When self-trapped holes (a peroxide at charge +2) in amorphous Ga2O3 (on atoms within a few Å of an O site at the top of the valence band, originally bonded to Ga at 1.87 Å, Ga at 1.98 Å, Ga at 2.07 Å) is calculated with r2SCAN meta-GGA (remark: a learned potential made the glass; not checked against measurements, and a related check on crystals missed; a single hole may be bound too weakly; one site in one model), the Ec − ε(2+/+) is 1.93 eV, the donor ionization energy (+/0) is 2.04 eV, the ε(2+/+) − Ev is 0.36 eV and the ε(+/0) − Ev is 0.25 eV.
We ran ωB97M-V//ωB97X-D3(BJ) on gaseous IrF4 (name: iridium tetrafluoride) (remark: not checked against measurements) and found that its first vertical ionization energy is 12.65 eV, its vertical electron affinity is 3.96 eV, its EA_ad is 4.32 eV and its E(neutral) − E(anion) at the anion's equilibrium geometry is 4.64 eV.
We ran ωB97M-V//ωB97X-D3(BJ) on the dissociation of gaseous IrBr2⁺ into IrBr and Br⁺ (remark: not checked against measurements; includes a large, rough spin-orbit shift; a ground state's spin is unsure) and found that its energy change on dissociation at 0 K is 5.23 eV.
We ran rev-vdW-DF2//r²SCAN+rVV10 on the reaction O-H* + Hf(NMe2)4 → O-Hf(NMe2)3* + HNMe2 (Hf(NMe2)4 = tetrakis(dimethylamido)hafnium) at a full inhibitor layer of (3-aminopropyl)triethoxysilane (bound by APTES + H* → SiC7H18NO2* + C2H6O; 1.4 per nm²), less one molecule per cell, on amorphous SiO2 surface with an OH density of 4.1 nm⁻² (surface cell area 1.45 nm²) (remark: not checked against measurements; one patch of a glass that a learned potential made; the slab has a lower form) and found that its reaction energy from the separated reactants to the adsorbed products is -1.96 eV and its ΔE_rxn (separated reactants → separated products) is -1.65 eV.
When substitutional Pt adjacent to substitutional Sn in silicon (total spin moment of 0 μB in the 0 charge state and 1 μB in the -1 charge state) is calculated with HISS (remark: the spin is unsure; this method missed its lab check), the acceptor ionization energy (0/-) is 1.15 eV and the Ec − ε(0/-) is 0.27 eV.
When a 5-atom Ir cluster on graphene (lowest form found, unreacted with the surface) is calculated with GGA-PBEsol (remark: the same calculation in r2SCAN+rVV10 missed its lab check), the binding energy per atom relative to isolated adatoms (positive = bound) is 2.92 eV, the E_detach (one atom to an isolated adatom) is 3.80 eV, the ΔE per atom relative to bulk metal is 3.63 eV, the energy released per atom on forming the adsorbed cluster from free gas-phase atoms (positive if exothermic) is 4.74 eV and the fragmentation energy into adsorbed clusters of 3 and 2 atoms is 4.32 eV.
We ran r2SCAN meta-GGA on a substitutional W impurity at the In site in IGZO [P2/m] (cation-ordered structure, In site coordinated by 6 O, average distance 2.19 Å, total magnetic moment 1 μB for q = +2 and 2 μB for q = +1) (remark: one charge would lose its carrier to a band) and found that its ΔQ (+2/+1) is 1.66 amu^½ Å and its largest atom displacement on changing charge state, +2/+1 is 0.10 Å.
When Se_ads on the S surface of free-standing monolayer 2H-MoSSe (Janus) is calculated with r²SCAN+rVV10 (remark: not checked against measurements), the formation energy for q = 0 with μ_Se = E(bulk Se) is 1.17 eV.
We ran HSE06 on r²SCAN geometries on a Ga atom (bonded to 4 O at 1.80 to 1.89 Å) in a-InGaZnO (In:Ga:Zn = 2:1:1) (quenched sample no. 5, free of defects) (remark: such values missed their lab check; a learned potential made the glass) and found that its ⁷¹Ga quadrupole coupling constant (C_Q) is -11.5 MHz.
When the second transition state in the aqueous oxidation of the Si-Si bond of SiH2(OH)-Si(SiH3)(GeH3)2 (a cluster model of SiGe) by peracetic acid (3 further explicit waters, etchant at 1 mol/L, multistep oxidation; at this point: Si-O forms, Si-Si breaks and O-O breaks) is calculated with B3LYP-D4/C-PCM, the Si–Si(leaving group) distance is 2.426 Å and the imaginary frequency (absolute value) is 377 1/cm.
When the gas-phase dissociative ionization e⁻ + Hdmae → NMe2⁺ + CH2CH2OH + 2 e⁻ (parent molecule: 2-dimethylaminoethanol) is calculated with PBE0-D3(BJ)//ωB97X-D3(BJ) (remark: a ground state's spin is unsure; the ion is taken intact, though it has a lower isomer), the 0 K thermochemical limit for the reaction is 11.93 eV.
We ran r²SCAN+rVV10//rev-vdW-DF2 on the reaction of adsorbed cyclo[C(CHCH3)CHCHCHCH] with adsorbed O to adsorbed cyclo[C(CHCH2)CHCHCHCH] and OH on Rh(111) (remark: not checked against measurements; the slab's lower magnetic state isn't used) and found that its ΔrE for separately adsorbed species is 0.05 eV.
We ran HSE06 hybrid DFT on an O atom (bonded to 1 Si at 1.62 Å and 1 Hf at 1.97 Å with an angle of 136°; 7.4 Å into the amorphous HfSiO4 from the interface) in a stack of HfSiO4/Si(001) (remark: one small model of the interface) and found that its O IAO charge (ground state) is -0.85 e.
When a C atom (bonded to H and 2 C; one of 3 alike) of intact adsorbed benzaldehyde on clean TiN(100) slab (coverage 0.86 × 10¹⁴ cm⁻²) is calculated with RPBE ΔSCF on r²SCAN+rVV10 geometries (remark: its lab check passed, but had no case like this), the binding energy of the C 1s photoemission line (zero at the Fermi level, calibrated using one measured line) is 284.62 eV.
We ran r2SCAN meta-GGA on polar orthorhombic (Pca21) ZrO2 with Si on 6.25% of the cation sites, with the dopants filling adjacent cation planes in turn, normal to the polar phase's c axis (stress-free, Zr30Si2O64 cell, single domain, axis 1 the long one and 3 along the polarization as counted from fluorite) (remark: not checked against measurements) and found that its stiffness tensor element c44 is 72 GPa, its stiffness tensor element c55 is 45 GPa and its stiffness tensor element c66 is 90 GPa.
When the reaction in water in which HF and H3O⁺ jointly split the Ta–N bond of a TaO(OH)2-NHTaO(OH)2 cluster mimicking an oxidized tantalum nitride surface (microsolvated by 3 additional H2O, c(preassociated etchant) = 1 mol/L, entering ligand first adds to the metal center) is calculated with ωB97M-V/SMD//B3LYP-D4 (remark: this method missed its lab check; the change with temperature is unreliable; the metal has fewer neighbors than in many solids, so may react far more easily than its film; the metal may hold too few waters; ωB97M-V's barriers on metals are below measured ones; forms with a further bridge, which can be much lower, were left out), the largest free energy barrier at 80 °C measured from the reactants or any preceding minimum is 54.8 kJ mol⁻¹ and the log10 of the Eyring rate constant per bond (s⁻¹) at 80 °C and 1 M preassociated etchant is 4.8.